Simulation summary

DFT (r2SCAN) gives K4BaSi3O9 (Ama2, orthorhombic) a strongest Raman line of 964 cm-1, a strongest Raman line percent of area of 32, a strongest Raman line efficiency of 27 ×10⁻⁹ per cm per sr, a total Raman efficiency of 83 ×10⁻⁹ per cm per sr and a mean electronic permittivity of 2.57.
HSE06 + spin-orbit coupling predicts that holes in YIn(PO4)2 (I-4m2, tetragonal) has a Seebeck coefficient at 600 K (doping 1e+18 per cm³) of 795 μV/K, a Seebeck coefficient at 600 K (doping 1e+19 per cm³) of 597 μV/K, a Seebeck coefficient at 600 K (doping 1e+20 per cm³) of 400 μV/K and a Seebeck coefficient at 600 K (doping 1e+21 per cm³) of 218 μV/K.
DFT (r2SCAN) gives La2SF4 (R-3m, rhombohedral) a vibrational free energy (50 K) of 41 meV/atom, a vibrational free energy (100 K) of 38 meV/atom, a vibrational free energy (200 K) of 23 meV/atom, a vibrational free energy (298 K) of -1 meV/atom, a vibrational free energy (600 K) of -118 meV/atom and a vibrational free energy (1000 K) of -331 meV/atom.
DFT (r2SCAN) predicts that SrAg2F8 (I422) has an isochoric specific heat at 298 K of 0.513 J/(g K).
r2SCAN + spin-orbit coupling gives electrons in SrBr2 (Pnma) a Seebeck coefficient at 600 K (doping 1e+18 per cm³) of -459 μV/K, a Seebeck coefficient at 600 K (doping 1e+19 per cm³) of -268 μV/K, a Seebeck coefficient at 600 K (doping 1e+20 per cm³) of -132 μV/K and a Seebeck coefficient at 600 K (doping 1e+21 per cm³) of -102 μV/K.
DFT (r2SCAN) gives BaNdGaO4 (P212121, orthorhombic) a rms displacement along one axis at 0 K (Ba) of 0.037 Å, a rms displacement along one axis at 0 K (Nd) of 0.032 Å, a rms displacement along one axis at 0 K (Ga) of 0.036 Å and a rms displacement along one axis at 0 K (O) of 0.061 Å.
hybrid DFT (HSE06) gives Ba2Cu2SeSF2 (P4mm, tetragonal) an electronic permittivity of 4.83, a refractive index of 2.20, a birefringence of 0.305, a reflectance below the gap of 0.140 and an electronic polarisability of 21.1 Å³ per formula unit.
r2SCAN + spin-orbit coupling gives free carriers (electrons) in LaTiNbO6 (C2, monoclinic) (remark: The electrons are so heavy that they may hop rather than move in bands, which the calculation assumes) a Seebeck coefficient at 900 K (doping 1e+18 per cm³) of -843 μV/K, a Seebeck coefficient at 900 K (doping 1e+19 per cm³) of -645 μV/K, a Seebeck coefficient at 900 K (doping 1e+20 per cm³) of -446 μV/K and a Seebeck coefficient at 900 K (doping 1e+21 per cm³) of -249 μV/K.
r2SCAN+U predicts that Ti3VO8 (C222, orthorhombic) (remark: has imaginary modes) has a most imaginary phonon frequency of -57 cm-1, a highest phonon frequency of 802 cm-1 and a highest longitudinal phonon frequency at gamma of 797 cm-1.
DFT (r2SCAN) gives Cu2GaAlSe2S2 (C2, monoclinic) an elastic constant (C44) of 47.1 GPa, an elastic constant (C55) of 21.6 GPa, an elastic constant (C66) of 47.8 GPa, an elastic constant (C15) of 0.6 GPa, an elastic constant (C25) of -0.3 GPa and an elastic constant (C35) of -0.1 GPa.
DFT (r2SCAN) gives Zn2P2S7 (C2) an elastic constant (C11) of 65.1 GPa, an elastic constant (C12) of 23.2 GPa, an elastic constant (C13) of 9.5 GPa, an elastic constant (C22) of 47.9 GPa, an elastic constant (C23) of 11.1 GPa and an elastic constant (C33) of 95.1 GPa.
DFT (r2SCAN) predicts that Ba2LuSbO6 (Fm-3m, cubic) has a calculated least direct gap of 4.40 eV and a calculated band gap with spin-orbit coupling of 4.34 eV.
DFT (r2SCAN) predicts that Er(SeO3)F (P21/c, monoclinic) (temperature: 600 K) has a lattice thermal conductivity of 1.6 W/(m K), an isotopically pure lattice thermal conductivity of 1.6 W/(m K), a lattice thermal conductivity in 100 nm grains of 1.4 W/(m K), a lattice thermal diffusivity of 0.56 mm²/s, an isochoric heat capacity of 2.94 MJ/(m³ K) and a heat capacity weighted anharmonic linewidth percent of frequency of 4.9.
PBEsol + spin-orbit coupling predicts that In3SbTe2 (Immm) has a plasma energy of 5.9 eV, a root mean square Fermi speed of 1.12 ×10⁶ m/s, a states of both spins at Fermi level of 0.30 per eV per atom, an electron phonon coupling lambda of 0.41, a transport electron phonon coupling of 0.45 and a phonon energy below which half of the transport coupling lies of 11 meV.
r2SCAN and r2SCAN+rVV10 gives Ag2MgSnTe4 (I-42m, tetragonal) a highest polar longitudinal frequency of 260 cm-1.
HSE06 + spin-orbit coupling gives holes in Cu2ZnSiTeSe3 (Cm, monoclinic) a Seebeck coefficient at 900 K (doping 1e+18 per cm³) of 669 μV/K, a Seebeck coefficient at 900 K (doping 1e+19 per cm³) of 473 μV/K, a Seebeck coefficient at 900 K (doping 1e+20 per cm³) of 289 μV/K and a Seebeck coefficient at 900 K (doping 1e+21 per cm³) of 143 μV/K.
DFT (r2SCAN) predicts that Sm3MnAlS7 (P63, hexagonal) (temperature: 600 K) has a median free path (heat carriers) of 23 nm, a median speed (heat carriers) of 2.5 km/s and a median lifetime (heat carriers) of 7.1 ps.
r2SCAN+U predicts that La2CoTiO6 (P21/c, monoclinic) has a highest phonon frequency of 699 cm-1, a mean phonon frequency of 310 cm-1, a Debye temperature of the mean phonon frequency of 594 K, a widest phonon gap of 66 cm-1, a zero point energy of 57.6 meV/atom and an isochoric specific heat at 298 K of 0.421 J/(g K).
DFT (r2SCAN) gives Cu2AlSe2S (Cc, monoclinic) (temperature: 300 K) a frequency below which heat is carried in 100 nm grains (50%) of 47 cm-1 and a frequency below which heat is carried in 100 nm grains (90%) of 90 cm-1.
r2SCAN+U predicts that gamma-sodium ferrite (temperature: 300 K) has a cubic forces at classical thermal displacements percent of harmonic of 20, a four phonon percent of heat carrying phonons scattering of 12 and a tunnelling percent of conductivity of 12.
DFT (r2SCAN) predicts that marcasite-type iron diphosphide (Pnnm, orthorhombic) has a percent change of axes for 1 percent of volume (a) of 0.23, a percent change of axes for 1 percent of volume (b) of 0.31 and a percent change of axes for 1 percent of volume (c) of 0.46.
DFT (r2SCAN) gives BaTh(PO4)2 (C2/c) a vibrational free energy (50 K) of 84 meV/atom, a vibrational free energy (100 K) of 81 meV/atom, a vibrational free energy (200 K) of 71 meV/atom, a vibrational free energy (298 K) of 53 meV/atom, a vibrational free energy (600 K) of -33 meV/atom and a vibrational free energy (1000 K) of -199 meV/atom.
DFT (r2SCAN) gives ZrCoSi (Pnma, orthorhombic) a mean on site force constant (Zr) of 177 N/m, a mean on site force constant (Co) of 147 N/m and a mean on site force constant (Si) of 195 N/m.
r2SCAN+rVV10 and r2SCAN gives BaCaMgAs2 (Cmc21, orthorhombic) a strongest infrared line of 185 cm-1, a strongest infrared line's intensity of 401 km/mol, a total infrared intensity of 1598 km/mol and a highest polar longitudinal frequency of 310 cm-1.